formula & case & functional & remark & stable charge with the Fermi level at the VBM of β-Ga$_2$O$_3$ [e] & stable charge with the Fermi level at the CBM of β-Ga$_2$O$_3$ [e] \\
\hline
C on O's site near the interface of amorphous Al2O3 on β-Ga2O3(-201) & β-Ga$_2$O$_3$, d = 3.4 Å from interface 1 & HISS & one site in one model; shallow levels aren't counted; includes a wider rearrangement of the stack; a more oxidized form may be more stable; its depth differs with its charge & 4 & -2 \\
interstitial H close to the a-SiO$_2$/(010)-oriented β-Ga$_2$O$_3$ interface & d = 1.6 Å from interface 2 into a-SiO$_2$, bonding: 1 O (q = +1), 1 Ga (q = -1) & TASK & one site in one model; shallow levels aren't counted; its depth differs with its charge & 1 & -1 \\